rhombohedral magnesium iodide (R-3m, No. 166), biaxially strained by -1.6% in the (0001) plane | vdW-DF | theoretical minimum direct energy gap: 3.857 eV
orthorhombic MnCoNi2 (Pmmm, No. 47), -3.6% strain applied along the [100] axis | PET-OMat-S (machine-learned potential) | strain energy: 7.365 meV/atom | σ (uniaxial, tension positive): -5.417 GPa